Computed values

Q: What does DFT-r2SCAN give for the (114) surface of TaW3 in Immm?
A: The specific surface energy is 3.69 J m⁻².

Task: estimate the DFT-r2SCAN result for the (0001) surface of La3CuSnSe7 in P63 (remark: may be polar).
Answer: specific surface energy 0.60 J m⁻²

Q: What does DFT-r2SCAN give for the (331) surface of Fe2Cd in Fd-3m?
A: The specific surface energy is 1.51 J m⁻².

Q: What does r²SCAN+rVV10 give for the (100) surface of BaSiTe3 in P-1?
A: The specific surface energy is 0.22 J m⁻².